First-principles data

Q: What does r2SCAN0 give for an I dopant on a Br site in Cs2GeCl5Br in I4mm (substitution level 1/4)?
A: The calculated gap between filled and empty levels is 3.522 eV.

Task: estimate the HSE06 result for MgY2Ag in P4/mmm (remark: doubtful: it includes the strain energy of another functional's geometry).
Answer: formation energy -0.2 eV/atom

Q: What does PET-OMat-S (machine-learned potential) give for Cu2GeS2Te in Imm2?
A: The lowest optical phonon at the zone centre (negative if imaginary) is 65.27 cm⁻¹.

Task: estimate the LAK result for Fe11Co in P-6m2.
Answer: density of states within about 0.4 eV of the Fermi level 1.300 states/eV per atom

Q: What does MACE-MPA-0 (machine-learned potential) give for a Zn dopant on an Al site (8-fold site) in HfNi4Al3 in R-3m (substitution level 1/12)?
A: The substitution energy is 0.8 eV.

Task: estimate the PET-OMat-S (machine-learned potential) result for SrMgAl4 in P6/mmm (remark: without LO-TO splitting).
Answer: highest zone-center phonon 306 cm-1

Task: estimate the HSE06 result for a Mn dopant on a Cr site in Zr3CrAl2C2 in P3m1 (substitution level 1/4).
Answer: density of states within about 0.4 eV of the Fermi level 0.272 states/eV per atom, spin polarisation near the Fermi level 5.75 %, net spin moment of the cell 8.827 μB and largest spin moment on one atom 3.498 μB

Q: What does EAM (force field) give for TiMo11 in Cmmm?
A: The shear modulus (Hill average) is 116.2 GPa, the Young's modulus (Hill average) is 300.8 GPa, the Poisson's ratio (Hill average) is 0.295, the longitudinal speed of sound in a polycrystal is 6.417 km/s, the transverse speed of sound in a polycrystal is 3.462 km/s and the elastic Debye temperature is 458.9 K.

Q: What does mBEEF give for Mo2C (dimolybdenum carbide) in I4/mcm?
A: The density of states within about 0.4 eV of the Fermi level is 0.575 states/eV per atom.

Q: What does r2SCAN give for SrRhPF in P4/nmm?
A: The lattice constant a is 4.044 Å and the lattice constant c is 8.581 Å.

Q: What does PET-OMat-S (machine-learned potential) give for MgAgZn2 in I-4m2?
A: The shear modulus (Hill average) is 21.18 GPa, the Young's modulus (Hill average) is 57.25 GPa, the elastic constant C11 is 85.44 GPa, the elastic constant C12 is 52.96 GPa, the elastic constant C13 is 55.66 GPa and the elastic constant C33 is 80.15 GPa.

Task: estimate the HSE06 result for YCoGe2(100) surface in Cmcm (film thickness 10.2 Å) (remark: doubtful: it includes the strain energy of another functional's geometry).
Answer: surface energy 1.6 J/m2